{"formula": "monoclinic VPt", "sg": "#11", "case": "same cell size and shape as VNi", "xc": "HSE06", "mean density of states in a window of roughly ±0.2 eV centred on EF [states/eV per atom]": 0.602, "average Fermi velocity [10⁵ m/s]": 5.087}
{"formula": "orthorhombic Ca₂PbTe₃", "sg": "#71", "xc": "LDA", "atomic volume [Å³/atom]": 31.1}
{"formula": "trigonal BaLuO₆Cl", "sg": "#149", "xc": "PBEsol", "E_form [eV/atom]": -1.37}
{"formula": "tetragonal Mg₂NbPd₃", "sg": "#123", "xc": "BEEF-vdW", "atomic volume [Å³/atom]": 16.4}